Crystal & Symmetry & Case & Functional & Closest silicon–oxygen distance, charge state +2 [Å] & Distance of the Si atom from the lattice site, charge +2 [Å] & Closest silicon–oxygen distance, charge state 0 [Å] & Distance of the Si atom from the lattice site, charge 0 [Å] & Closest silicon–oxygen distance, charge state -2 [Å] & Distance of the Si atom from the lattice site, charge -2 [Å] \\
\hline
PbZrO3 & Pbam & Si on Pb's site, on the 4g site with 4 O neighbours at a mean 2.50 Å & DFT-HSE06 & 1.65 & 0.73 & 1.77 & 0.62 & 1.76 & 0.66 \\